Calculations on an ordered monolayer of the thiol C10H5F17S (R-SH → RS* + ½ H2, R = 1H,1H,2H,2H-perfluorodecyl) on clean rhenium (0001) surface (3.05 molecules per square nanometre, with 1 in the computational cell) with rev-vdW-DF2 (remark: this kind of calculation missed its lab check; such tilts were far too large) yield a cant angle of the chains from the surface normal of 46 deg.
Calculations on an ordered monolayer of the carboxylic acid C13H23F3O2 (R-COOH → RCOO* + ½ H2, R = 12,12,12-trifluorododecyl) on bare Ni(111) (3.21 molecules per nm², 1 per cell) with rev-vdW-DF2 (remark: this kind of calculation missed its lab check; such tilts were far too large) yield a cant angle of the chains from the surface normal of 55 deg.